First-principles data

DD-PBE0 gives O_i in amorphous InGaZnO4 generated with a cooling rate of 270 K/ps (mean over sites, Fermi level at the conduction band minimum, against ½O2) (remark: a learned potential made the glass; not checked against measurements, and a related check on crystals missed) an E_form, charge state 0 of 0.90 eV and an E_form, charge state -2 of -2.02 eV.
r²SCAN with HSE06 band edges predicts that interstitial Co in Si2ON2 in Cmc21 (remark: a lower state may be missing; less sure for a partly filled d or f shell; an unsure finite-size correction; the host's gap may be too narrow) has a (+1/+2) double donor level above the valence band of 1.76 eV and a (+1/+2) double donor level below the conduction band of 4.85 eV.
optB86b-vdW on r²SCAN geometries predicts that W_i migration in Ti2CN in I41/amd (an ordered alloy) (remark: not checked against measurements) has a migration energy along [100] of 1.16 eV, a migration barrier in all three dimensions of 1.41 eV, a highest saddle-point energy along the W diffusion path relative to bulk W of 11.40 eV, an energy cost of the true interstitial over the most stable form, where it replaces a host atom on its site of 0.10 eV and a migration barrier for purely interstitial diffusion, without occupying a host lattice site of 1.31 eV.
r²SCAN gives aluminum in Fm-3m a unit cell dimension a of 3.988 Å. When it is measured, a = 4.049 Å (298 K).
RPBE//rev-vdW-DF2 predicts that CH3CH2CHC adsorbed on the Co/Si-terminated CoSi2(110) surface (remark: the same calculation in rev-vdW-DF2 missed its lab check) has a ΔE_form (ref. CH4(g) and H2(g)) of 4.29 eV.
rev-vdW-DF2 predicts that Ru(EtCp)2 adsorbed on Ru(0001), with a quarter layer of O in hcp hollows (2×2) (coverage 0.99 per nm², intact) (remark: not checked against measurements) has an E_ads (negative for stable adsorption) of -1.27 eV.
r²SCAN+rVV10 gives a t-HfO2 (110) slab in vacuum (P42/nmc, 6 cation layers) (indexed on a 3.6 × 3.6 × 5.2 Å cell, with 1 HF taken up on each face per 26 Å² cell) (remark: not checked against measurements; it may have no barrier to the lower form; the bare film was held to its symmetry; sensitive to the arrangement of H; only metastable) a Δ(E_vac − E_VBM) relative to the bare film (bulk VBM, mean of the two faces) of -0.11 eV.
PBEsol on HSE06 geometries gives the In_Zn-v_Zn associate in zinc oxide (charge 0, spin 1/2, about C1 symmetry, nucleus: Zn with 4 O at 1.92 to 2.01 Å, 2.01 Å from the atom with the most spin) a quadrupole coupling constant of ⁶⁷Zn of 8.79 MHz and a spin-up minus spin-down electron count in the atom's Voronoi cell of 0.017 electrons.
PBEsol ΔSCF on r²SCAN+rVV10 geometries predicts that a C atom (bonded to 3 H and Al; one of 3 alike) of intact adsorbed AlMe3 on trimethylsilylated α-cristobalite SiO2(101) (2.4 OSiMe3/nm², 2.4 OH/nm²) (coverage 0.61 per nm²) (remark: not checked against measurements; one of several forms of this termination) has a C 1s XPS chemical shift vs. gas-phase Al(CH3)3 (its C bonded to 3 H and Al) of -1.80 eV.
LDA on r²SCAN geometries predicts that the intrinsic I1 fault on the (0001) plane in gallium phosphide in P63mc has a fault-induced potential step ΔV (electron potential energy), crossing towards the cation face of 0.007 eV.
GGA-PBEsol gives the band of the symmetric Si-C stretch of CH3 bonded to Si (one mode per cell) at the reacting site after the step Si-H* + SiMe3(NMe2) → Si-SiMe3* + HNMe2 on Si(110), with one H on each top Si atom (1.3 nm² cell) (remark: not checked against measurements; the product may have lower forms; rough, from few k-points) a total in-plane IR intensity per cell (both components added) of 19 km/mol.
HSE predicts that Zr_In in indium phosphide (charge +1) has a Zr–P distance to the 4 nearest P neighbors of 2.54 Å and a Zr–P stretching force constant for the 4 nearest P neighbors of 7.5 eV/Å².